Simulation summary

Crystal, Symmetry, System, Functional, Remark, Result
ZrRuPdGa(1 0 0) surface, "I-4m2, #119", thickness t = 4.2 Å, v2-sregTM, -, average DOS within approximately ±0.2 eV of the Fermi level 0.646 states/eV per atom
Ga3TeSeS, "Cm, #8", "atomically thin sheet, 1L", HISS+SOC, -, theoretical lowest direct bandgap 2.467 eV; harmonic mean of the directional hole effective masses 0.218 m₀
V6GaN, "R-3, #148", -, DFT-PBEsol, -, average volume per atom 12 Å3/atom
Sc6GeS5, "C2/m, #12", -, DFT (r2SCAN), -, ΔH_f -2.0 eV atom⁻¹
BaCdO2, Pnma, "(001) surface, 17.9 Å film", DFT (r2SCAN), -, ionization potential (IP) 5.4 eV
Sc2Rh4ZnIn, "C2/m, #12", -, HISS, -, average DOS within approximately ±0.4 eV of the Fermi level 0.238 states/eV per atom
Mg4STe3, Pmn21, "O substituting for S, 1 in 4", hybrid DFT (HSE06), doubtful: it includes the strain energy of another functional's geometry, ΔE_sub -1.4 eV
SrCaMgP2, "Cmc21, #36", -, DFT-PBEsol, -, effective mass of electrons 0.33 m₀
Ag4Al3, "Cm, #8", -, mBEEF, -, average DOS within approximately ±0.2 eV of the Fermi level 0.300 states/eV per atom
La3PSe2(0 0 1) surface, "Immm, #71", thickness t = 19.2 Å, DFT (r2SCAN), -, surface energy 0.8 J m⁻²
TiSnPtS6, "R3, #146", "atomically thin sheet, 2 ML", r2SCAN+D3(BJ), "doubtful: the cells may differ in a second way, such as a distortion that only some of them made, so their differences needn't come from the stated change", ionization potential (IP) 6.8 eV
Fe2RhPd, "P4/mmm, #123", "neutral Rh-on-Fe antisite defect, 32-atom simulation cell", DFT (r2SCAN), -, average DOS within approximately ±0.4 eV of the Fermi level 0.638 states/eV per atom; spin polarization P close to the Fermi level 0.68 %; total magnetic moment per cell 3.18 Bohr magnetons; maximum local spin moment 3.449 Bohr magnetons